DFT results

formula & symmetry & system & functional & remark & magnetic moment [μ_B/atom] \\
\hline
CrFeTe$_2$ (10$\bar{1}$0) surface & #164 & 6.9 Å thick film & GGA-PBEsol & - & 1.30 \\
CoPtNi & #44 & - & GGA-PBE & - & 0.94 \\
CoAg & #187 & - & GGA-PBEsol & - & 0.89 \\
CoAg$_2$Cu (110) surface & #99 & 7.7 Å thick film & DFT-LDA & - & 0.39 \\
LiMgFe4O8 & F-43m & - & HSE & not the ground state; doubtful: the run may have ended in a false, metastable or unconverged electronic or spin state & 0.36 \\
molybdenum dioxide & - & (100) surface slab, ~9 Å thick, outermost O replaced by Se & PW91 & - & 0.32 \\
L10 NiFe (101) surface & #123 & 16.5 Å thick film & GGA-PBE & - & 1.66 \\
Mg2CeLa & Fm-3m & (110) surface, 5.4 Å film & GGA-PBEsol & doubtful & 0.19 \\
Pd$_2$Ni$_5$ (100) surface & #12 & 8.0 Å thick film & DFT-LDA & - & 0.61 \\
FeNiB (010) surface & #46 & 5.0 Å thick film & GGA-PBEsol & - & 0.85 \\
NiClI & #160 & nanosheet, layer count 1 & HSE & - & 0.67 \\
TiVO$_4$ (100) surface & #119 & 7.5 Å thick film & GGA-PBE & - & 0.15 \\
B2 NiMn & Pm-3m & (110) surface, 6.1 Å film & GGA-PBEsol & - & 2.15 \\
MnFeB$_8$ (110) surface & #10 & 5.0 Å thick film & r²SCAN & - & 0.08 \\
cobalt & - & (111) surface slab, ~10 Å thick, outermost Co replaced by Ru & GGA-PBEsol & - & 0.79 \\
PtRhCo$_4$Ni$_2$Al$_8$ & #139 & - & DFT-LDA & - & 0.10 \\
epsilon-iron monosilicide (001) surface & #198 & 11.1 Å thick film & WC & - & 0.29 \\
Hf$_2$CrN$_3$ (10$\bar{1}$0) surface & #164 & 5.5 Å thick film & GGA-PBE & - & 0.15 \\
FePd & P63/mmc & (10-10) surface, 9.3 Å film & r2SCAN+rVV10 & - & 1.69 \\
EuRh2As2 & I4/mmm & (100) surface, 4.0 Å film & DFT-LDA & - & 1.35 \\
Ni$_2$Cu$_3$ & #12 & - & GGA-PBEsol & - & 0.05 \\
Cr2AsSb & P-6m2 & (11-20) surface, 5.7 Å film & GGA-PBE & - & 1.49 \\
NiAs-type chromium antimonide (10$\bar{1}$0) surface & - & 7.0 Å thick film & DFT-LDA & doubtful: a reported test of magnetic order or of stability may not show what is said of it & 1.51 \\
gadolinium antimonide & - & (001) surface slab, ~9 Å thick, outermost Gd replaced by Y & DFT-LDA & - & 1.17 \\